First-principles data

bare tetragonal SrTiO3(001), SrO-ended, ordered monolayer of the phosphonic acid C4H11O3P (R-PO(OH)2 → RPO3H* + H*, R = butyl, H* on a surface anion), 3.3 molecules per nm², 1 per cell by rev-vdW-DF2 (remark: not checked against measurements; protons moved, so the layer isn't quite the equation's product) -> reaction energy per molecule (from the uncoated surface and the gas, negative if favourable) -3.15 eV, reaction energy per area (from the uncoated surface and the gas, negative if favourable) -10.4 eV/nm²
hydroxylated (0001) surface of wurtzite ZnO with 5.6 bridging OH groups per nm², adsorbed product of the step OH* + H2S → SH* + H2O, θ = 0.92 nm⁻² by r2SCAN on r2SCAN+rVV10 geometries (remark: the slab has an unscreened polarization field; the product may have lower forms) -> shift of the vacuum level by the adsorbate (relative to the adsorbate-free surface) 1.01 eV
sapphire (Al2O3), Cl_O, charge +1, C2 symmetry, atom: the defect's Cl, with 4 Al and 2 O as neighbours by HSE06 at r2SCAN's lattice -> single-atom (Einstein) wavenumber (stiffest axis, with all other atoms held) 479 cm-1
[Sn(C10H12N2O8)(H2O)2] dissolved in water, square antiprismatic, singlet, ligand bound by 2 amine N and 4 carboxyl O; ligand, in any protonation state: ethylenediaminetetraacetate by ωB97M-V/SMD//B3LYP-D4 with no outer waters -> HOMO energy -10.119 eV, LUMO energy (may be a diffuse state) 0.093 eV, continuum solvation energy -214.7 kJ/mol, dipole moment 6.25 D